Calculated properties

Sn₅Ge₆C (No. 6) was studied in LDA (remark: doubtful: it includes the strain energy of another functional's geometry), where its heat of formation equals 0.32 eV/atom.
SnSi4O9 (C2) was studied in r2SCAN, where its heat of formation equals -2.68 eV/atom.
Within r²SCAN+rVV10, Pt₂YSi (No. 194) (remark: doubtful: it includes the strain energy of another functional's geometry) is found to have a heat of formation of -1.15 eV/atom.
Sn₄Pd₂CaSrSi₂ (No. 5) was studied in r²SCAN+SOC (remark: doubtful: it includes the strain energy of another functional's geometry), where its heat of formation equals -0.35 eV/atom.
Within HSE06, GaInAsSb (No. 47) (remark: doubtful: it includes the strain energy of another functional's geometry) is found to have a heat of formation of 0.22 eV/atom.
Sc₂AsTe (No. 194) was studied in r2SCAN, where its heat of formation equals -1.57 eV/atom.
ZnHgCd₂Te₄ (No. 8) was studied in PBEsol, where its heat of formation equals -0.32 eV/atom.
Ru₆NbSi₅ (No. 65) was studied in PBEsol, where its heat of formation equals -0.61 eV/atom.